{"formula": "CoPb8", "sg": "P-62m", "case": "on the lattice of CoIn8", "xc": "LDA", "calculated band gap [eV]": 0.00}
{"formula": "AuRh7", "sg": "Fm-3m", "xc": "HSE", "calculated band gap [eV]": 0.00}
{"formula": "CdPt5Pd2", "sg": "I4/mmm", "case": "+3.6% shear strain between [001] and [100]", "xc": "HISS", "calculated band gap [eV]": 0.00}
{"formula": "Zr4Mo2C3", "sg": "P3m1", "case": "on the lattice of Ta4Mo2C3", "xc": "v2-sregTM", "calculated band gap [eV]": 0.00}
{"formula": "SiCl2F3I", "sg": "Cmce", "case": "at 0.5 GPa", "xc": "vdW-DF2", "calculated band gap [eV]": 1.83}
{"formula": "Al9CoMoRu", "sg": "R3", "xc": "LDA", "calculated band gap [eV]": 0.00}
{"formula": "MoCu3Se4", "sg": "P-43m", "xc": "HSE", "calculated band gap [eV]": 0.00}
{"formula": "CdI2-type silicon disulfide", "sg": "P-3m1", "case": "+4.5% shear strain between [0001] and [11-20]", "xc": "HSE06+D3", "calculated band gap [eV]": 2.21}
{"formula": "W2S3Se", "sg": "Cm", "case": "-1.2% biaxial strain in the (100) plane", "xc": "HSE06@PBE", "calculated band gap [eV]": 1.49}
{"formula": "Sr2MnBr6", "sg": "R-3", "case": "on the lattice of Ca2MnBr6", "xc": "evGW@r²SCAN", "calculated band gap [eV]": 6.13}
{"formula": "F6Rb2RuTl", "sg": "Fm-3m", "xc": "GGA-PBEsol", "calculated band gap [eV]": 0.00}
{"formula": "Al3AsP2", "sg": "C2/c", "xc": "HSE03", "calculated band gap [eV]": 0.00}
{"formula": "IrNiCu5", "sg": "Cm", "xc": "HSE", "calculated band gap [eV]": 0.00}
{"formula": "LiLu2NbO6", "sg": "P2_1/c", "xc": "GGA-PBEsol", "calculated band gap [eV]": 3.54}
{"formula": "Ba2INi", "sg": "P2_1/m", "case": "on the lattice of Sr2NiI", "xc": "HSE", "calculated band gap [eV]": 0.00}
{"formula": "HgIn4Sb4Te", "sg": "R3m", "xc": "HSE", "calculated band gap [eV]": 0.19}